Compound	Space group	Theory	Result
YSn2	Cmcm	r²SCAN	solar absorptance of a flat surface 38 %; plasmonic quality factor −ε1/ε2 at 250 nm 0.67; reflectivity R(λ = 250 nm) 57 %; visible light transmission (VLT) at 10 nm film thickness 26 %
SrIn2C4	P6/mmm	r²SCAN+rVV10	solar absorptance of a flat surface 50 %; plasmonic quality factor −ε1/ε2 at 633 nm 0.00; reflectivity R(λ = 633 nm) 42 %; visible light transmission (VLT) at 10 nm film thickness 23 %; difference in reflectivity between polarization directions at a wavelength of 633 nm 15 points; ratio of the two largest principal plasma energies (smaller/larger) 1